First-principles data

Task: estimate the rev-vdW-DF2 result for the reaction Mo((CH3)3CN)* → Mo(CH3C(CH2)(CH3)N)* + H* on Mo(110) (remark: this method puts whole depositions too far uphill; a bond is so stretched that an adsorbate may be little more than its pieces; a ligand is bound by another atom than usual).
Answer: ΔE$_r$ (each adsorbed species calculated separately) -0.19 eV

Q: What does LAK on r2SCAN geometries give for W-doped SnO$_2$ (P42/mnm, 6.25% of Sn sites substituted, 1.7×10²¹ cm⁻³) (periodically doped with neutral impurities, r2SCAN cell parameters from before doping, excluding SOC) (remark: the same calculation in HSE06 missed its lab check; dopant states pin the Fermi level, so the carrier count is an estimate)?
A: The rigid-band optical mass m*$_{opt}$ along c of the undoped crystal at matched electron density is 0.310 m_e and the optical effective mass normal to c of the undoped host at the same electron density in the rigid-band approximation is 0.377 m_e.

Task: estimate the r2SCAN + spin-orbit coupling + Boltzmann transport with a constant mean free path result for AgAuCd$_2$ (space group Fm$\bar{3}$m, No. 225) (at the r2SCAN equilibrium geometry) (remark: the same calculation in r2SCAN missed its lab check; the lattice has imaginary phonons at 295 K in one or more functionals).
Answer: initial slope dρ_H/dB of the ordinary Hall resistivity at 295 K (negative if electron-like) 0.565 ×10⁻¹⁰ m³/C

Task: estimate the DD-r2SCAN result for a $\mathrm{Pd_{Si}}$ center in c-silicon (net spin moment: 0 μB for charge +2, 1 μB for charge +1).
Answer: transition level ε(2+/+) measured from the VBM 0.04 eV and transition level ε(2+/+) measured down from the CBM 1.11 eV
In the lab, Si (Fd-3m) shows a defect level above the valence band of 0.12 eV (single crystal, for Pd, double donor, substitutional, DLTS) and a defect level above the valence band of 0.14 eV (single crystal, for Pd, double donor, substitutional).

Task: estimate the ωB97M-V//ωB97X-D3(BJ) result for the gas-phase dissociative ionization e⁻ + MoCp2Br → MoCpBr + Cp⁺ + 2 e⁻ (remark: not checked against measurements).
Answer: minimum energy thermochemically required for the reaction at 0 K 12.01 eV

Task: estimate the DFT-PBEsol result for the fcc Rh Σ99 STGB (tilt axis [1$\bar{1}$0], boundary plane (557)) (remark: not checked against measurements).
Answer: work of separation 4.02 J m-2

Q: What does PBE0-D3(BJ)/SMD//B3LYP-D4 give for the aqueous cleavage of the Si-N bond of Si(OH)2-NH in the ring Si(OH)2NH(SiH2NH)2 (a cluster model of silicon nitride) by HF with H3O⁺ (associative mechanism, 3 additional explicit waters, preformed etchant complex at 1 mol/L) (remark: this method missed its lab check; no saddle was found, so a constrained structure stands in for it)?
A: The free energy at 25 °C of the third activated complex (cleavage of the Si-N bond) with the separated reactants taken as zero is -14.4 kJ mol⁻¹.

Q: What does DFT (r2SCAN) give for a Ga atom (neighbours O at 1.78, 1.83, 1.84 and 1.87 Å; nearest metal Ga at 3.00 Å; 4.94 Å from the defect) at an O vacancy holding one H (charge 0; as H on metal; the missing O was bonded to 2 Ga and 2 Zn; nearest metals Zn at 1.9 Å, Ga at 2.1 Å, Ga at 2.1 Å, Zn at 2.3 Å and Zn at 3.2 Å) in amorphous gallium zinc oxide with an atomic Ga:Zn ratio of 1:1 (remark: a learned potential made the glass; this form is never the stable one in HSE06)?
A: The s-projected atomic spin population (PAW sphere) is -0.002 electrons, the l = 1 projected spin population in the atom's PAW augmentation sphere is -0.003 electrons and the d contribution to the atomic spin moment inside the PAW sphere is 0.001 electrons.